formula, case, theory, remark, result
free-standing (100) slab of antipolar orthorhombic (Pbca) HfO₂ with 6 cation layers, "HF adsorbed on both surfaces at 1 per 26 Å² each, indexed to lattice parameters 10.0, 5.2 and 5.0 Å", HSE06 on r²SCAN+rVV10 geometries, not checked against measurements; sensitive to the arrangement of H; the k-mesh can miss a band edge, mean IE of the two faces 8.97 eV; average electron affinity (EA) of the top and bottom surfaces 3.02 eV; computed band gap (counting any surface states) 5.94 eV
unsupported 4-cation-layer Hf₀.₅Zr₀.₅O₂ (001) slab cleaved from the monoclinic P21/c phase, "plane-by-plane Hf/Zr ordering, uncovered surfaces", one-shot HSE06 on r²SCAN+rVV10 orbitals and geometries, not checked against measurements; the k-mesh can miss a band edge, ionisation energy on the higher-vacuum-level side 8.12 eV; ionization potential (IP) at the face with the lower vacuum level 8.07 eV; higher-vacuum-level-side electron affinity 2.92 eV; electron affinity χ at the face with the lower vacuum level 2.88 eV; computed band gap (counting any surface states) 5.20 eV
a free-standing (101) film of 5 cation layers cut from rutile (P42/mnm) TiO2, bare, one-shot HSE06 on r²SCAN+rVV10 orbitals and geometries, this method missed its lab check; the k-mesh can miss a band edge, E_vac − E_VBM(bulk) averaged over both surfaces 7.47 eV
6-cation-layer rutile (P42/mnm) GeO₂(100) slab in vacuum, unpassivated, one-shot HSE06 on r²SCAN+rVV10 orbitals and geometries, this method missed its lab check; the k-mesh can miss a band edge, E_vac − E_VBM(bulk) averaged over both surfaces 9.55 eV
a free-standing (001) film of 6 cation layers cut from polar orthorhombic (Pca21) ZrO2, "polar axis c, with 2 H2O taken up on each face and 1 × (H⁺ taken off on the positive face and H⁺ added on the negative face) per 27 Å² cell", one-shot HSE06 on r²SCAN+rVV10 orbitals and geometries, not checked against measurements; sensitive to the arrangement of H; the k-mesh can miss a band edge, IP of the P+ surface 6.80 eV; ionisation energy at the polarisation's negative face 6.28 eV; electron affinity χ of the positively poled surface 1.25 eV; electron affinity E_vac − EC on the side with negative bound polarization charge 0.73 eV; computed band gap (counting any surface states) 5.56 eV
6-cation-layer rutile (P42/mnm) SnO₂(101) slab in vacuum, each face with 1 O exchanged for NH per 27 Å², r²SCAN+rVV10, not checked against measurements; sensitive to the arrangement of H; the k-mesh can miss a band edge, mean IE of the two faces 6.19 eV; average electron affinity (EA) of the top and bottom surfaces 5.05 eV; computed band gap (counting any surface states) 1.14 eV
a free-standing (210) film of 5 cation layers cut from rock salt (Fm-3m) MgO, bare, one-shot HSE06 on r²SCAN+rVV10 orbitals and geometries, this method missed its lab check; the k-mesh can miss a band edge, E_vac − E_VBM(bulk) averaged over both surfaces 6.12 eV
"a free-standing (01-12) film of 4 cation layers cut from α (corundum, R-3c) Ga2O3", "indexed on a 5.0 × 5.0 × 13.4 Å cell, bare", one-shot HSE06 on r²SCAN+rVV10 orbitals and geometries, not checked against measurements; the k-mesh can miss a band edge, mean IE of the two faces 7.78 eV; average electron affinity (EA) of the top and bottom surfaces 3.77 eV; computed band gap (counting any surface states) 4.02 eV
free-standing (01-11) film of 6 cation layers cut from hexagonal (P-3m1) La2O3, "indexing cell 3.9 × 3.9 × 6.1 Å, biaxial strain: -2%, adsorbates: none", one-shot HSE06 on r²SCAN+rVV10 orbitals and geometries, not checked against measurements; the k-mesh can miss a band edge, mean IE of the two faces 5.89 eV; average electron affinity (EA) of the top and bottom surfaces 1.06 eV; computed band gap (counting any surface states) 4.84 eV
unsupported 6-cation-layer ZrO₂ (1̄11) slab cleaved from the monoclinic P21/c phase, "La-doped in the top cation layer, 2 La on Zr sites and 1 oxygen vacancy per 44 Å², unpassivated", r²SCAN+rVV10, not checked against measurements; the k-mesh can miss a band edge, ionisation potential of the dopant-side surface 5.35 eV; ionization potential on the side away from the dopants 6.85 eV; EEA at the dopant-side face 1.46 eV; EA (far face) 2.96 eV; computed band gap (counting any surface states) 3.89 eV